crystal; symmetry; system; functional; remark; result
the gas-phase dissociative ionization e⁻ + Mn(SiH3)(CO)4 → Mn(CO)4⁺ + SiH3 + 2 e⁻; -; -; PBE0-D3(BJ)//ωB97X-D3(BJ); "not checked against measurements; a ground state's spin is unsure"; thermodynamic threshold energy at 0 K 9.48 eV
alpha-Al2O3; R-3c; Ge on Al's site next to a vacancy of O, net spin 0 μB at charge -1 and 1 μB at charge -2; DD-r2SCAN; "a lower electronic state was found; one vibration describes it poorly; such barriers missed their lab check, and real ones can be far lower"; Marcus electron-capture barrier, q = -1 0.09 eV
β-SiC; -; complex formed by a missing silicon atom and phosphorus replacing silicon, 3C polytype, charge -1, Cs symmetry, local vibrational mode: the 3rd highest of 3, mostly of atoms other than the defect's P, in a phonon gap; HSE06 at r2SCAN's lattice; its lab check passed, but had no case like this; ν_harm 737 1/cm
otherwise H-covered diamond(111); -; "reaction PH2* → PH* + H* (decomposition of an adsorbed fragment; the group's H moves to a surface C atom that is two bonds from its site) at two neighbouring top atoms (C-PH2 and bare C), cell area 0.88 nm²"; r2SCAN+rVV10; -; length of the newly formed H–C bond in the product 1.11 Å
Nb; Im-3m; fluorine atoms inserted at random interstitial positions, 6.0 for every 100 atomic sites of the perfect crystal; DFT-PBEsol; -; "rms displacement u_rms of atoms from their lattice sites 0.17 Å; maximum principal strain relative to the perfect crystal at equal volume, in any cell, ±2 percentage points 2.0 %; mean number of niobium neighbours around an interstitial 5.7"
substitutional Co on Si sites at the MoSi₂(110)/TiN(111) interface (tetragonal MoSi₂, Ti-terminated TiN); -; interfacial solute density of one atom per 0.71 nm², 4:9 surface cells in coincidence at 0.1°, TiN side strained by 0.9% and 0.6%; DFT-PBEsol; "the same calculation in r2SCAN missed its lab check; an idealized interface, with no sites tried inside the TiN; the conductor would break within itself first"; Δ(2γ_int) per solute atom in the Rice-Wang model, solute on the MoSi₂ fracture surface (negative = embrittling) -0.67 eV
dissociation of adsorbed CH₃NC(CH₃)N into CH₃NC(CH₂)N* and H* on Al-terminated NiAl(100); -; -; optB88-vdW//rev-vdW-DF2; not checked against measurements; reaction energy for separately adsorbed reactants and products -0.59 eV
bilayer of WSiGeN4 (N-Ge-N-W-N-Si-N from the bottom) on MoSi2N4 in AbBcBbA BaAcAaB stacking; -; stacking listed bottom to top, anions in uppercase, layers strained to a common in-plane lattice constant; rev-vdW-DF2; not checked against measurements; "perpendicular distance between facing atomic planes of neighbouring layers 2.859 Å; potential step (top vacuum minus bottom vacuum) 616.3 mV; in-plane rigid-layer mode frequency 20.9 1/cm; interlayer breathing frequency ω_LB in the rigid-layer model 30.5 1/cm"
Al; Fm-3m; random distribution of Zn on the Al sublattice, 5.8 for every 100 atomic sites of the perfect crystal; DFT-PBEsol; -; "typical Zn–Zn nearest-neighbor distance 3.61 Å; typical d_NN(Zn→Al) 2.81 Å; typical Al–Al nearest-neighbor distance 2.82 Å"
Hf_W in a-Ru₄₆W₂₈N₂₆; -; site average; DFT-r2SCAN; "not checked against measurements; a learned potential made the glass; only 2 sites gave a value; sites were chosen for an easy hop of the host's atom"; "E_bind to an adjacent W vacancy (> 0 for attraction) -0.11 eV; barrier to jump into a neighbouring W vacancy 0.82 eV; E_a(vacancy hop) − E_a(W self-hop), from barrier difference minus vacancy binding -0.38 eV"
OH-terminated α-cristobalite SiO₂(101) with 4.9 single Si-OH groups per nm²; -; "band of the bend of OH bonded to Si (mixed with the Si-O stretch of OH bonded to Si; motion of the slab's own bonds; the higher in wavenumber of 2 such; 4 modes per cell) at the reacting site before the step O-SiMe3* + AlCl3 → O-AlCl2* + SiMe3Cl (earlier: SiMe3(NMe2) binds at O-H and loses NMe2 as HNMe2), 1.6 nm² surface cell"; r2SCAN+rVV10; not checked against measurements; I_IR per cell (E ⊥ surface) 14 km/mol
amorphous indium gallium zinc oxide with an atomic ratio of In:Ga:Zn = 2:3:1; -; "O atom (bonded to 2 In and 2 Ga; 3.05 Å from the defect) at an O vacancy with one H 2.9 Å away (charge -1; as H on metal; the missing O was bonded to 2 In and 2 Ga; the metals nearest to the vacant site are Zn at 0.9 Å, In at 2.2 Å, In at 2.4 Å, Ga at 2.6 Å and Zn at 3.4 Å)"; DFT-r2SCAN; "such values missed their lab check; a learned potential made the glass; metals trap two of the electrons, and in HSE06 such forms are almost never as stable as charge +1"; "NQCC C_Q for ¹⁷O 3.09 MHz; electric-field-gradient (EFG) asymmetry η 0.40"
amorphous indium gallium zinc oxide with an atomic ratio of In:Ga:Zn = 1:4:1; -; "Zn atom (neighbours O at 1.93, 1.94, 2.00 and 2.00 Å; nearest metal Ga at 3.00 Å), sample 4, generated by quenching, no defect introduced"; HSE06 ΔSCF on r2SCAN geometries; "not checked against measurements; a learned potential made the glass"; core-electron binding energy shift ΔCEBE of Zn 2p from the Zn mean in the defect-free film -0.30 eV
atomic Cl on P-precovered Rh(211) (3.7 P/nm²); -; supercell area of 1.07 nm²; rev-vdW-DF2; -; "net atoms-in-molecules (AIM) charge of the adsorbate -0.39 e; work function shift upon adsorption 0.12 eV; wavenumber of the stiffest harmonic adsorbate mode 258 1/cm"
a CuInP2S6-type monolayer of CuGaP2Se6; -; uniform polarization reversal at fixed lattice, starting with the dipole pointing up, s is the path length over all atoms; r2SCAN+rVV10; not checked against measurements; "energy along the path relative to s = 0, at s = 0.26 Å 16.7 meV per 10-atom cell; energy along the path relative to s = 0, at s = 0.52 Å 45.1 meV per 10-atom cell; energy along the path relative to s = 0, at s = 0.77 Å 69.8 meV per 10-atom cell; energy along the path relative to s = 0, at s = 1.02 Å 85.3 meV per 10-atom cell; energy along the path relative to s = 0, at s = 1.29 Å 89.5 meV per 10-atom cell"
gas-phase abstraction Rh(MeCp)(chd) + NH2 → Rh(cyclo[C(CH2)CHCHCHCH])(chd) + NH3; -; chd: 1,3-cyclohexadiene; ωB97X-D3(BJ); -; "r(C–H) of the reacting bond in the first reactant 1.10 Å; C-H Mayer BO (reacting bond, reactant 1) 0.96; Hirshfeld stockholder charge of the first reactant's rhodium atom 0.33 e; Hirshfeld charge q(C) at the first reactant's reaction site -0.11 e"
amorphous In-Ga-Zn oxide (In:Ga:Zn = 3:1:1); -; "O atom (bonded to 2 In and 2 Zn; to 2 In and 3 Zn without the defect; 3.54 Å from the defect) at interstitial H (charge +1; as a hydroxyl; nearest metals In at 2.4 Å, Zn at 2.5 Å, Zn at 2.6 Å, In at 2.6 Å and In at 2.6 Å)"; HSE06 on r2SCAN geometries; "such values missed their lab check; a learned potential made the glass"; NQCC C_Q for ¹⁷O 1.73 MHz
V_O+H defect, one H occupying the O vacancy, in amorphous In₂O₃ (cells of 150 atoms); -; 0 charge state, H–In bond lengths 2.00 Å and 2.03 Å, shortest H···O distance 2.63 Å; DFT-r2SCAN; a learned potential made the glass; QTAIM charge of H -0.50 e
the aqueous cleavage of the Si-O bond of SiF3-OHf(OH)3 (a cluster model of a silicate of Hf) by water (helped by H3PO4); -; 3 further explicit waters, etchant at 1 mol/L, associative path; ωB97M-V/SMD//B3LYP-D4; "this method missed its lab check; the metal has fewer neighbors than in many solids, so may react far more easily than its film; the metal may hold too few waters; forms with a further bridge, which can be much lower, were left out"; "gas-phase electronic energy term in the Gibbs free energy barrier ΔG‡ at 25 °C 0.3 kJ mol⁻¹; continuum solvation contribution to the Gibbs energy of activation at 25 °C 48.6 kJ mol⁻¹; ZPE correction to the activation free energy at 25 °C -3.6 kJ mol⁻¹; ΔH_therm contribution to ΔG‡(25 °C) -5.1 kJ mol⁻¹; −TΔS contribution to ΔG‡ at 25 °C 11.3 kJ mol⁻¹"
B-doped InGaZnO₄ (R3m, 11.1% of Zn sites substituted, 1.4×10²¹ cm⁻³); -; Ga and Zn ordered into separate layers, periodic C_1h impurity centers in the neutral charge state, lattice vectors from r2SCAN before doping, SOC off; TASK on r2SCAN geometries; "the same calculation in HSE06 missed its lab check; another form is close in energy, and other methods may prefer it"; "Fermi level relative to the valence band maximum 3.877 eV; increase in the optical absorption threshold energy 1.221 eV; m*_opt (electrons) 0.484 m0; unscreened plasma frequency 1.97 eV"
gaseous SnMe(NMe2); -; name: (dimethylamido)(methyl)tin; binary-encounter-Bethe (BEB) theory on G0W0 levels//ωB97X-D3(BJ); not checked against measurements; "total cross section for ionization by electron impact at 10 eV 0.807 Å²; total cross section for ionization by electron impact at 12 eV 1.84 Å²; total cross section for ionization by electron impact at 15 eV 3.75 Å²; total cross section for ionization by electron impact at 20 eV 7.64 Å²; total cross section for ionization by electron impact at 30 eV 12.8 Å²; total cross section for ionization by electron impact at 50 eV 16.4 Å²"
Si₀.₅Ge₀.₅(100)-(2×1):H (one H per dimer atom); -; etch step (*Ge)(*Si)(*SiH)GeH + F2(g) → (*Si)(*SiH)GeHF + *GeF (F2 breaking the Ge-Ge back bond), Ge centre, starting bond lengths Ge–H 1.54 Å, Ge–Si 2.40 Å, Ge–Si 2.46 Å, Ge–Ge 2.44 Å, 2.44 Å bond cleaved, surface area per cell 1.22 nm²; RPBE//r2SCAN+rVV10; "not checked against measurements; one random arrangement of the alloy"; reaction energy ΔE_r (product relative to isolated reactants) -4.68 eV
perovskite BaTiO₃ with 4 K on the Ba site and 4 Ta on the Ti site in 8 formula units; -; monoclinic Cc, single special quasirandom structure at zero stress, pseudocubic axes a ≤ b ≤ c; r2SCAN+rVV10; "not checked against measurements; the cell is polar, so this may be a frozen ferroelectric's response; includes local shifts around the defects"; ionic contribution to the polarization based on formal charges 12.1 μC/cm²
clean GaAs(110) surface after uptake of 13.3 Cl atoms/nm²; -; 1.35 nm² supercell; HSE06//r2SCAN+rVV10; "a rebuilt layer, which a real surface needn't reach; r2SCAN+rVV10 missed its lab check on level shifts"; shift of the vacuum level from the unmodified surface, relative to the potential deep in the slab 1.54 eV